DFT results

Calculations on Re substitutional at the S site of freestanding single-layer 2H-MoS$_2$ with dielectric-dependent range-separated hybrid r2SCAN (remark: a charge is only barely stable) yield a lowest-energy charge state for a mid-gap Fermi level of 0.00 e, a highest stable charge state of 1 e and a lower end of the range of stable charges of -1 e.
With rev-vdW-DF2, we obtain for Bi adatom on free-standing monolayer 2H-WS$_2$ a lowest-energy charge state for a mid-gap Fermi level of 0.00 e.
With rev-vdW-DF2, we obtain for substitutional Re on the W site next to Se vacancy in freestanding 2H-WSe$_2$ monolayer a lowest-energy charge state for a mid-gap Fermi level of 0.00 e.